Calculations on the (110) surface of Pd4NiAl5 (space group P4/mmm) (4.2 Å film) with BEEF-vdW yield an average DOS within approximately ±0.2 eV of the Fermi level of 0.540 states/eV per atom. With BEEF-vdW, we obtain for a Zr atom occupying a Hf lattice site in ordered Hf0.5Ti0.5Al (space group No. 123) (1 out of 8) (remark: doubtful: it includes the strain energy of another functional's geometry) an energy of substitution of -0.19 eV. Calculations on a (11-20) film of VO (thickness ≈ 9 Å, S substituted for the outermost O) with GGA-PBEsol yield a WF of 4.35 eV. With r²SCAN, we obtain for VBaO3 (space group No. 166) a lattice parameter a of 5.565 Å, a c of 6.817 Å, a theoretical density of 6.437 g/cm^3, an average nearest-neighbor distance ⟨d_NN⟩ of 2.131 Å and an average distance d_avg from Ba to the 12 nearest atoms of 2.783 Å. Calculations on a neutral Sn vacancy in SnSCNF (space group No. 62) (supercell of 40 atoms) with rVV10 yield an average outward breathing displacement of the defect's nearest neighbours of 0.154 Å and a largest host-atom relaxation distance of 0.571 Å. Calculations on the (110) surface of Ag9Cu (space group Pmmm) (6.9 Å film) with r²SCAN yield a surface energy σ of 0.93 J m-2. With PET-MAD-S 1.6 (machine-learned potential), we obtain for CuAg3Al3 (space group R3) a volume per atom of 15.7 Å³/atom. Calculations on a Sn atom occupying a vanadium lattice site in VSe (space group No. 63) (1 out of 16) with r²SCAN yield a M_tot per cell of 3 μ_B and a highest spin magnetic moment among all atomic sites of 2.575 μ_B. With GGA-PBEsol, we obtain for ordered WGe0.5Si1.5(001) (space group No. 11) (7.9 Å thick film) a WF of 4.84 eV. Calculations on a neutral Rb vacancy (site 2 of 2) in Rb4KI5 (space group Immm) (30-atom cell, from the pure elements) with PET-OMat-S (machine-learned potential) yield a defect formation enthalpy ΔH_f of 2.73 eV. With WC, we obtain for Ti8Si(100) (space group No. 139) (4.3 Å thick film) an average DOS within approximately ±0.2 eV of the Fermi level of 1.492 states/eV per atom. Calculations on a neutral Sc vacancy (site 2 of 2) in ordered Sc0.4In0.6N (space group No. 160) (supercell of 30 atoms) with r²SCAN yield an average outward breathing displacement of the defect's nearest neighbours of 0.304 Å and a largest host-atom relaxation distance of 0.354 Å. Calculations on SrAs(100) (space group No. 71) (9.1 Å thick film) with PET-OMAD-S (machine-learned potential) yield a surface energy σ of 0.60 J m-2. Calculations on the (10-10) surface of TiPdIn (space group P63/mmc) (16.0 Å film) with r²SCAN yield a WF of 4.79 eV. Calculations on a neutral As antisite on the In site (next to 4 P) in Ga5In3P5As3 (space group No. 25) (32-site supercell, all Δμ = 0 relative to the elemental phases) with r²SCAN yield a defect formation enthalpy ΔH_f of 2.32 eV. Calculations on NbTi2CN2 (space group No. 139) with HSE yield an average DOS within approximately ±0.2 eV of the Fermi level of 0.275 states/eV per atom.